DFT results

gas-phase reaction TiEt4 → TiEt3 + Et; ωB97M-V//PBE0-D3(BJ); bond dissociation enthalpy at 298 K 244.9 kJ/mol; Gibbs energy of reaction at 298 K and 1 bar 191 kJ/mol; Gibbs energy of reaction at 500 K and 1 bar 153 kJ/mol; Gibbs energy of reaction at 700 K and 1 bar 116 kJ/mol
gas-phase reaction WO(OMe)4 → WO(OMe)3 + OMe; ωB97M(2)//PBE0-D3(BJ) (remark: not checked against measurements); bond dissociation enthalpy at 298 K 374.4 kJ/mol